First-principles data

Within r2SCAN+rVV10, LaThC (space group P-3m1) is found to have a mass density of 8.52 g/cm³ and a cohesive energy per atom of 6.34 eV atom⁻¹. Within r2SCAN+U, rhombohedral CaFeO2 (space group R-3m) is found to have a mass density of 4.52 g/cm³ and a formation energy ΔEcp relative to the most competing phases of 49 meV per atom. Measurements on ThSe2 (Pnma) find a density of 8.5 g/cm³. hexagonal ThSe2 (space group P-62m) was studied in r2SCAN, where its mass density equals 8.43 g/cm³, its formation energy ΔEcp relative to the most competing phases equals 19 meV per atom and its cohesive energy per atom equals 5.68 eV atom⁻¹. Within r2SCAN+U, monoclinic LiCuVF7 (space group C2/c) is found to have a mass density of 3.17 g/cm³ and a formation energy ΔEcp relative to the most competing phases of 33 meV per atom. Within r2SCAN, NiPd2O3 (space group Pm) is found to have a mass density of 7.74 g/cm³, a formation energy ΔEcp relative to the most competing phases of 94 meV per atom, a cohesive energy per atom of 4.26 eV atom⁻¹ and a DOS at the Fermi level of 0.32 per eV per atom. Within r2SCAN, orthorhombic Sr5Sn2Ge (space group Fmmm) is found to have a mass density of 4.28 g/cm³, a formation energy ΔEcp relative to the most competing phases of 9 meV per atom, a cohesive energy per atom of 3.16 eV atom⁻¹ and a DOS at the Fermi level of 0.14 per eV per atom. monoclinic ZnNbN (space group Pm) was studied in r2SCAN, where its mass density equals 7.80 g/cm³, its formation energy ΔEcp relative to the most competing phases equals 36 meV per atom, its cohesive energy per atom equals 5.09 eV atom⁻¹ and its DOS at the Fermi level equals 0.15 per eV per atom. tetragonal Zr4C3 (space group I4_1/acd) was studied in r2SCAN, where its mass density equals 6.33 g/cm³, its formation energy ΔEcp relative to the most competing phases equals -5 meV per atom, its cohesive energy per atom equals 7.45 eV atom⁻¹ and its DOS at the Fermi level equals 0.36 per eV per atom. Within r2SCAN, Sc7Si3 (space group I4/mcm) is found to have a mass density of 3.14 g/cm³, a formation energy ΔEcp relative to the most competing phases of 54 meV per atom, a cohesive energy per atom of 4.81 eV atom⁻¹ and a DOS at the Fermi level of 0.47 per eV per atom. Within r2SCAN+rVV10, monoclinic AlCO4 (space group Pm) is found to have a mass density of 1.80 g/cm³, a formation energy ΔEcp relative to the most competing phases of 81 meV per atom and a cohesive energy per atom of 5.83 eV atom⁻¹. monoclinic Ga3VO6 (space group C2/c) was studied in r2SCAN+U, where its mass density equals 5.53 g/cm³ and its formation energy ΔEcp relative to the most competing phases equals 8 meV per atom. triclinic Mg4MnV3(PO4)4(OH)F3 (space group P1) was studied in r2SCAN+U, where its mass density equals 3.13 g/cm³ and its formation energy ΔEcp relative to the most competing phases equals 64 meV per atom. Within r2SCAN, VPt (space group P4/mmm) is found to have a mass density of 14.38 g/cm³, a cohesive energy per atom of 5.81 eV atom⁻¹ and a DOS at the Fermi level of 0.645 per eV per atom. In the lab, BeB2 (phase not stated) shows a density of 2.42 g/cm³ (pycnometry). Within r2SCAN, hexagonal BeB2 (space group P6_3/mmc) is found to have a mass density of 2.62 g/cm³, a cohesive energy per atom of 5.25 eV atom⁻¹ and a DOS at the Fermi level of 0.031 per eV per atom. Within r2SCAN+U, dehydrated dioptase (CuSiO3) is found to have a mass density of 2.97 g/cm³ and a formation energy ΔEcp relative to the most competing phases of 36 meV per atom. Within r2SCAN+U, Cu2SiO4 (space group I-42d) is found to have a mass density of 4.65 g/cm³ and a formation energy ΔEcp relative to the most competing phases of 143 meV per atom. Within r2SCAN+U, monoclinic CuCrTiO4 (space group C2/m) is found to have a mass density of 4.17 g/cm³ and a formation energy ΔEcp relative to the most competing phases of 79 meV per atom. monoclinic Cu3GaO6 (space group P2/m) was studied in r2SCAN, where its mass density equals 5.93 g/cm³, its formation energy ΔEcp relative to the most competing phases equals 80 meV per atom, its cohesive energy per atom equals 4.07 eV atom⁻¹ and its DOS at the Fermi level equals 0.22 per eV per atom. Within r2SCAN, hexagonal U2ReIr3 (space group P6_3/mmc) is found to have a mass density of 19.11 g/cm³, a formation energy ΔEcp relative to the most competing phases of 69 meV per atom, a cohesive energy per atom of 7.15 eV atom⁻¹ and a DOS at the Fermi level of 0.63 per eV per atom. Within r2SCAN+U, Ni2IrO5 (space group C2/c) is found to have a mass density of 8.26 g/cm³, a formation energy ΔEcp relative to the most competing phases of 47 meV per atom and a DOS at the Fermi level of 0.34 per eV per atom. Within r2SCAN+rVV10, tetragonal MgAgSb (space group I-4c2) is found to have a mass density of 6.36 g/cm³ and a cohesive energy per atom of 2.85 eV atom⁻¹. Within r2SCAN+rVV10, BiRu2O5 (space group Pnma) is found to have a mass density of 9.07 g/cm³, a formation energy ΔEcp relative to the most competing phases of 72 meV per atom and a DOS at the Fermi level of 0.30 per eV per atom. AgHg6InSi4O4F24 (space group C2) (no spin) was studied in r2SCAN, where its mass density equals 7.00 g/cm³ and its cohesive energy per atom equals 3.81 eV atom⁻¹. Within r2SCAN, orthorhombic Na2MgMn2P2H2 (space group Cmce) is found to have a mass density of 3.03 g/cm³ and a cohesive energy per atom of 2.99 eV atom⁻¹.